Calculations on Mn on Si's site in diamond cubic Si [Fd-3m] (charge -1, spin 2, about Cs symmetry, nucleus: Si with 4 Si at 2.32 to 2.36 Å, 3.92 Å from the atom with the most spin, mean of 2 alike) with r2SCAN on HSE06 geometries (remark: may be spin-contaminated; the isotropic part lacks core polarization) yield a ²⁹Si isotropic hf coupling (Axx + Ayy + Azz)/3 of -6.05 MHz and an axial component b of the ²⁹Si hyperfine tensor (A∥ = a + 2b) of -0.63 MHz.